Computed values

A surface Zn atom (bonded to 4 O; 1.8 Å below the adsorbate-free surface's top heavy atom) beside reacted GaEt3 (split into C4H10Ga (on O) and C2H5 (on Ga)) on clean amorphous InGaZnO4 surface (coverage 0.86 per nm²) was studied in HSE06 ΔSCF on r2SCAN+rVV10 geometries (remark: its lab check passed, but had no case like this; one small patch, and a learned potential made the glass; its calibration, in a metal, may not carry over; other products may be lower), where its Zn 2p3/2 binding energy (referenced to the vacuum level of the adsorbate-free surface, calibrated to one measured line) equals 1027.63 eV.